Calculated properties

Task: estimate the DFT-LDA result for KAuZn<sub>2</sub> (No. 166).
Answer: net moment 0.00 μB/atom

Task: estimate the r2SCAN meta-GGA result for SrMg<sub>3</sub>Ge (No. 107).
Answer: net moment 0.00 μB/atom

Q: What does r2SCAN meta-GGA give for KAlH<sub>4</sub> (No. 143)?
A: The net moment is 0.00 μB/atom.

Task: estimate the r²SCAN+rVV10 result for La7Ge2As5 (Cmmm).
Answer: net moment 0.00 μB/atom